Relaxed structures from a DFT study of the reaction HCOOH* → HCOO* + H* on Ru(0001) precovered with 4.9 C2H5 per nm²

They can include metastable forms and reference structures, such as a clean host or a free molecule. Learned potentials proposed many of the starting structures, and made any amorphous part.

A slab (C10H25Ru64), relaxed in rev-vdW-DF2 with the first 32 atoms held:
99
Lattice="10.8425 0 0 -5.4212 9.3898 0 0 0 25" pbc="T T F"
Ru 0 1.565 6
Ru 2.711 1.565 6
Ru 5.421 1.565 6
Ru 8.132 1.565 6
Ru -1.355 3.912 6
Ru 1.355 3.912 6
Ru 4.066 3.912 6
Ru 6.777 3.912 6
Ru -2.711 6.26 6
Ru 0 6.26 6
Ru 2.711 6.26 6
Ru 5.421 6.26 6
Ru -4.066 8.607 6
Ru -1.355 8.607 6
Ru 1.355 8.607 6
Ru 4.066 8.607 6
Ru 1.355 0.783 8.138
Ru 4.066 0.783 8.138
Ru 6.777 0.783 8.138
Ru 9.487 0.783 8.138
Ru 0 3.13 8.138
Ru 2.711 3.13 8.138
Ru 5.421 3.13 8.138
Ru 8.132 3.13 8.138
Ru -1.355 5.477 8.138
Ru 1.355 5.477 8.138
Ru 4.066 5.477 8.138
Ru 6.777 5.477 8.138
Ru -2.711 7.825 8.138
Ru 0 7.825 8.138
Ru 2.711 7.825 8.138
Ru 5.421 7.825 8.138
Ru 2.709 1.566 10.235
Ru 4.062 3.889 10.248
Ru 6.791 3.906 10.25
Ru -2.716 6.239 10.245
Ru 0.02 1.555 10.27
Ru 5.419 1.563 10.274
Ru 8.148 1.573 10.278
Ru -1.357 3.909 10.279
Ru 1.38 3.908 10.288
Ru 0.019 6.251 10.284
Ru 2.713 6.269 10.276
Ru 5.435 6.254 10.259
Ru -4.06 8.614 10.278
Ru -1.355 8.61 10.27
Ru 1.375 8.594 10.259
Ru 4.067 8.602 10.28
Ru 1.393 0.774 12.315
Ru 6.784 0.776 12.3
Ru 0.047 3.13 12.323
Ru 5.436 3.125 12.333
Ru 4.08 5.449 12.307
Ru -1.358 5.474 12.339
Ru 1.382 5.476 12.332
Ru -2.747 7.8 12.331
Ru -0.006 7.846 12.326
Ru 5.439 7.843 12.313
Ru 4.1 0.719 12.377
Ru 9.514 0.801 12.35
Ru 2.786 3.123 12.385
Ru 8.21 3.073 12.381
Ru 6.848 5.488 12.356
Ru 2.736 7.796 12.384
C 3.978 3.757 14.084
C -2.847 6.132 14.091
C 9.056 2.237 14.232
H 5.089 3.399 14.189
H -1.754 5.767 14.231
H -0.298 8.117 14.236
C -0.602 9.236 14.237
H 9.31 1.111 14.284
H 4.112 4.885 14.252
H -2.739 7.265 14.257
H 6.853 0.711 14.44
H 0.281 3.137 14.39
C 2.992 7.558 14.521
H 1.808 5.688 14.612
H 4.035 7.222 14.684
H 8.129 2.261 14.832
H -1.539 9.178 14.819
C 5.905 0.577 15.019
C -0.665 2.961 14.979
H 2.932 8.561 14.974
C 2.021 6.605 15.216
H 5.58 1.58 15.325
H -0.99 3.95 15.33
H 3.238 2.142 15.353
C 3.326 3.236 15.38
H 7.18 4.545 15.355
C 7.268 5.642 15.358
H 6.252 6.062 15.402
H 1.045 7.074 15.405
H 2.314 3.647 15.497
H -0.31 2.371 15.844
H 6.218 0.02 15.922
H 2.411 6.239 16.185
H 3.912 3.523 16.274
H -3.04 5.946 16.278
